Computed values

r²SCAN gives AgAlSnTe4 in I-4 an optical dielectric constant calculated with r2SCAN of 9.63.
r²SCAN gives TeSeO4 in Ima2 an optical dielectric constant calculated with r2SCAN of 4.26.
r²SCAN gives BeCdSn2P4 in I-4 an optical dielectric constant calculated with r2SCAN of 10.28.
r²SCAN gives NaCuTe in P4/nmm an optical dielectric constant calculated with r2SCAN of 7.50.
r²SCAN predicts that CaAlF5 in P21/c has an optical dielectric constant calculated with r2SCAN of 1.97.
r²SCAN gives Ti(CO3)2 in P2_1/c an optical dielectric constant calculated with r2SCAN of 3.98.
r²SCAN predicts that HgMoO4 in C2/c has an optical dielectric constant calculated with r2SCAN of 4.95.
r²SCAN predicts that 1T-HfS2 in P-3m1 has an optical dielectric constant calculated with r2SCAN of 7.51. As measured, it has an electronic permittivity of 5.3 (CdI2 type, in the basal plane, 298 K, infrared reflectance).
r²SCAN gives Rb2WSe4 in Pnma an optical dielectric constant calculated with r2SCAN of 4.67.
r²SCAN gives HfS3 in P2_1/m an optical dielectric constant calculated with r2SCAN of 6.80.
r²SCAN predicts that La2CuS4 in P2_1/c has an optical dielectric constant calculated with r2SCAN of 7.62.
r²SCAN predicts that BaCaGaF7 in P2_1/c has an optical dielectric constant calculated with r2SCAN of 2.28.
r²SCAN gives BaZr(BO3)2 in R-3c an optical dielectric constant calculated with r2SCAN of 3.28.
r²SCAN predicts that SrTeO4 in Pbcn has an optical dielectric constant calculated with r2SCAN of 3.12.
r²SCAN gives AlTaO4 in C2/m an optical dielectric constant calculated with r2SCAN of 3.65.
r²SCAN predicts that Ga2SiTe in I-42d has an optical dielectric constant calculated with r2SCAN of 12.31.
r²SCAN gives SrCu2O2 in I4_1/amd an optical dielectric constant calculated with r2SCAN of 5.59.
r²SCAN predicts that LiBiSi2O6 in C2/c has an optical dielectric constant calculated with r2SCAN of 3.43.
r²SCAN predicts that CdGa4Sb4Se in R3m has an optical dielectric constant calculated with r2SCAN of 13.18.
r²SCAN predicts that Na3Ga3Te2O12 in Ia-3d has an optical dielectric constant calculated with r2SCAN of 3.37.
r²SCAN gives CaMgS2 in R-3m an optical dielectric constant calculated with r2SCAN of 4.82.
r²SCAN predicts that InGaBr3 in P2_1/c has an optical dielectric constant calculated with r2SCAN of 4.32.
r²SCAN gives Be2Si2AsP3 in C2 an optical dielectric constant calculated with r2SCAN of 8.94.
r²SCAN gives In2AlN3 in Cmc2_1 an optical dielectric constant calculated with r2SCAN of 6.03.